Simulation summary

PBEsol on rescaled r2SCAN geometries run on Ir (Fm3̄m, No. 225), freestanding 1.52-nm-diameter nanowire oriented along the [111] direction, 85 atoms per period finished: density of states at the Fermi level = 1.14 states/(eV atom)
RPBE on rescaled r2SCAN geometries run on TaAs (I4₁md, No. 109), freestanding 1.17 nm thick membrane with (001) surface orientation, made, 8-atomic-layer slab, asymmetric termination, ordered H adsorption on the Ta-terminated top side at a coverage of 8.4 × 10¹⁴ atoms/cm² finished: density of states at the Fermi level (per atom of the conductor) = 0.483 states/(eV atom)
RPBE on rescaled r2SCAN geometries run on Pd₂Al₃ (P3̄m1, No. 164), freestanding 3 nm thick membrane with (101̄0) surface orientation, made, atomic layers: 25, termination: Al on both faces finished: density of states at the Fermi level = 0.251 states/(eV atom)
DFT-r2SCAN run on TaC (Fm3̄m, No. 225), freestanding 1.27-nm-diameter nanowire oriented along the [110] direction, 36 atoms per unit cell, composition Ta₁₈C₁₈ (remark: magnetic here, unlike the bulk, perhaps spuriously; functionals differ widely on its moments; its moments gain little, and may vanish with more k-points) finished: density of states at the Fermi level = 0.281 states/(eV atom)
DFT-r2SCAN run on WC (P6̄m2, No. 187), freestanding 1.49-nm-diameter nanowire oriented along the [101̄0] direction, 84 atoms per unit cell, composition W₄₂C₄₂ (remark: magnetic here, unlike the bulk, perhaps spuriously; functionals differ widely on its moments) finished: density of states at the Fermi level = 0.326 states/(eV atom)
DFT-PBEsol run on Ru₃₀Si₄₅N₂₅ (amorphous), quenched from the melt (remark: a learned potential made the glass) finished: density of states at the Fermi level = 0.28 states/(eV atom)
RPBE on rescaled PBEsol geometries run on Co (Fm3̄m, No. 225), freestanding 1.84 nm thick membrane with (110) surface orientation, made, thickness of 15 atomic planes (remark: a lower magnetic state may have been missed) finished: density of states at the Fermi level = 1.29 states/(eV atom)
DFT-r2SCAN run on ScAl (Pm3̄m, No. 221), freestanding 1.18 nm thick membrane with (100) surface orientation, made, atomic layers: 7, termination: Al on both faces finished: density of states at the Fermi level = 0.309 states/(eV atom)
LDA on PBEsol geometries run on NiSi (Pnma, No. 62), Ti randomly substituted for Ni, 3.1 defects per 100 lattice sites, i.e. 6% of the Ni sublattice finished: density of states at the Fermi level = 0.35 states/(eV atom)
LDA on PBEsol geometries run on TiSi₂ (Fddd, No. 70), Re randomly substituted for Ti, 2.9 defects per 100 lattice sites, i.e. 9% of the Ti sublattice finished: density of states at the Fermi level = 0.27 states/(eV atom)
DFT-PBEsol run on RuAl (Pm3̄m, No. 221), Pt randomly substituted for Ru, 2.8 defects per 100 lattice sites, i.e. 6% of the Ru sublattice finished: density of states at the Fermi level = 0.75 states/(eV atom)
r2SCAN on PBEsol geometries run on Mo (Im-3m), randomly placed Ta atoms on Mo sites, 12.0 per 100 lattice sites finished: density of states at the Fermi level = 0.46 states/(eV atom)
DFT-r2SCAN run on Al₃Zr (I4/mmm, No. 139), freestanding 0.47-nm-diameter nanowire oriented along the [100] direction, D0₂₃ structure, 4 atoms per repeat unit, composition Al₃Zr (remark: magnetic here, unlike the bulk, perhaps spuriously; functionals differ widely on its moments) finished: density of states at the Fermi level = 0.391 states/(eV atom)
DFT-PBEsol run on amorphous Ru35Ti65, melt-quenched (remark: one sample is partly crystalline; a learned potential made the glass) finished: density of states at the Fermi level = 1.1 states/(eV atom)
r2SCAN on PBEsol geometries run on Ti₅Si₃ (P6₃/mcm, No. 193), random distribution of silicon vacancies, 6.2 per 100 lattice sites, i.e. 17% of the Si sublattice, ferromagnetic initialization (remark: this functional tends to overestimate metals' moments; relaxed without spin) finished: density of states at the Fermi level = 0.68 states/(eV atom)
PBEsol on rescaled r2SCAN geometries run on Cu₂Al₃ (P3̄m1, No. 164), freestanding 0.86-nm-diameter nanowire oriented along the [0001] direction, 20 atoms per unit cell, composition Al₁₂Cu₈ finished: density of states at the Fermi level = 0.287 states/(eV atom)
DFT-r2SCAN run on MoP (P6̄m2, No. 187), freestanding 1.91-nm-diameter nanowire oriented along the [21̄1̄0] direction, 64 atoms per unit cell, composition Mo₃₂P₃₂ (remark: magnetic here, unlike the bulk, perhaps spuriously) finished: density of states at the Fermi level = 0.526 states/(eV atom)
DFT-PBEsol run on Ta (Im-3m), randomly placed Mg atoms on Ta sites, 6.0 per 100 lattice sites finished: density of states at the Fermi level = 1.2 states/(eV atom)
PBEsol + non-self-consistent spin-orbit coupling on rescaled r2SCAN geometries run on ZrSi₂ (Cmcm, No. 63), freestanding 1.32-nm-diameter nanowire oriented along the [001] direction, 30 atoms per unit cell, composition Zr₁₀Si₂₀ finished: density of states at the Fermi level = 0.412 states/(eV atom)
LDA on PBEsol geometries run on Rh (Fm3̄m, No. 225), Ta randomly substituted for Rh, 5.8 defects per 100 lattice sites finished: density of states at the Fermi level = 1.2 states/(eV atom)
LDA on PBEsol geometries run on NiAl (Pm-3m), randomly placed Ar atoms on Al sites, 6.1 per 100 lattice sites, or 12% of the Al sites (remark: the lattice partly rebuilt itself on relaxing; a cell changed shape, which a film might not allow) finished: density of states at the Fermi level = 0.45 states/(eV atom)
DFT-r2SCAN run on Nb3Al (Pm-3n), free-standing 1.76 nm thick (100) film, 13 atomic layers, both faces Al/Nb-terminated (remark: magnetic here, unlike the bulk, perhaps spuriously; functionals differ widely on its moments) finished: density of states at the Fermi level = 1.13 states/(eV atom)
PBEsol on rescaled r2SCAN geometries run on Al₃Hf (I4/mmm, No. 139), freestanding 1.05-nm-diameter nanowire oriented along the [100] direction, D0₂₂ phase, 20 atoms per 1D unit cell, Al₁₅Hf₅ (remark: partly reconstructed from the ideal cut) finished: density of states at the Fermi level = 0.613 states/(eV atom)
LDA on PBEsol geometries run on Ru (P6₃/mmc, No. 194), Zr randomly substituted for Ru, 6.2 defects per 100 lattice sites finished: density of states at the Fermi level = 0.83 states/(eV atom)